[r2SCAN+rVV10] a-HfO2 surface, F surface density 6.7 nm⁻², reaction Hf(NH3)2* + 4 F* → Hf vacancy + HfF4(NH3)2(g) at a top Hf atom (originally bonded to 5 F and 1 O), 1.19 nm² surface cell (remark: not checked against measurements; a state may be metastable; one patch of a glass that a learned potential made; the surface is metastable, as it has a lower form): E_des of the etch product = 4.45 eV
[HSE06-D3(BJ)//r2SCAN+rVV10] a-Al2O3 surface, F surface density 7.2 nm⁻², reaction Al(NMe2)* + 2 F* → Al vacancy + AlF2(NMe2)(g) at a top Al atom (originally bonded to 2 O and 2 F), 1.11 nm² surface cell (remark: not checked against measurements; one patch of a glass that a learned potential made; the surface is metastable, as it has a lower form): E_des of the etch product = 3.17 eV
[RPBE//r2SCAN+rVV10] α-AlF3 (11-20) surface, reaction Al(CO)* + 3 F* → Al vacancy + AlF3(CO)(g) at a top Al atom (originally bonded to 5 F), 1.39 nm² surface cell (remark: not checked against measurements): E_des of the etch product = 2.12 eV
[r2SCAN+rVV10] fluorinated bixbyite In2O3(111), with 3.4 F per nm², reaction In* + 3 F* → In vacancy + InF3(g) at a top In atom (originally bonded to 3 O and 3 F), 1.78 nm² cell (remark: not checked against measurements): E_des of the etch product = 6.65 eV
[RPBE//r2SCAN+rVV10] β-ZrF4(100) bearing one additional ZrF4 unit, reaction Zr(hfac)2* + 2 F* → ZrF2(hfac)2(g) at the added Zr atom (originally bonded to 6 F), 1.54 nm² surface cell (remark: not checked against measurements): E_des of the etch product = -0.77 eV
[r2SCAN+rVV10] NiCl2(10-14), reaction NiH2* → Ni vacancy + NiH2(g) at a top Ni atom (originally bonded to 5 Cl), 1.44 nm² cell (remark: not checked against measurements; another spin state is close in energy; includes a rearrangement of the surface): E_des of the etch product = 3.44 eV
[ωB97M-V//r2SCAN+rVV10] uncovered monoclinic HfO2 (-111), reaction Hf(acac)4* + 4 H* (on O) → Hf vacancy holding 4 H + Hf(acac)4(g) at a top Hf atom (originally bonded to 6 O), 1.31 nm² surface cell (remark: not checked against measurements; a state may be metastable; crowded by its periodic images): E_des of the etch product = 3.97 eV
[ωB97M-V//r2SCAN+rVV10] β-ZrF4 (-111) surface, reaction ZrBr2* + 2 F* → Zr vacancy + ZrF2Br2(g) at a top Zr atom (originally bonded to 6 F), 1.80 nm² surface cell (remark: not checked against measurements; a state may be metastable): E_des of the etch product = 2.26 eV
[rev-vdW-DF2//r2SCAN+rVV10] GaF3(01-12) at its fivefold site, reaction Ga(Me2amd)* + 2 F* → Ga vacancy + GaF2(Me2amd)(g) (Me2amd = N,N'-dimethylacetamidinate) at a top Ga atom (originally bonded to 5 F), 2.01 nm² cell (remark: not checked against measurements): E_des of the etch product = 4.48 eV
[RPBE//r2SCAN+rVV10] HfF4(100), reaction HfI* + 3 F* → Hf vacancy + HfF3I(g) at a top Hf atom (originally bonded to 6 F), 1.52 nm² cell (remark: not checked against measurements): E_des of the etch product = 0.56 eV
[r2SCAN+rVV10] fluorinated wurtzite ZnO (10-10) surface with an F coverage of 11.9 nm⁻², reaction Zn(SCH3)2* → Zn vacancy + Zn(SCH3)2(g) at a top Zn atom (originally bonded to 4 F and 1 O), 1.34 nm² surface cell (remark: not checked against measurements; the surface is metastable, as it has a lower form): E_des of the etch product = 3.22 eV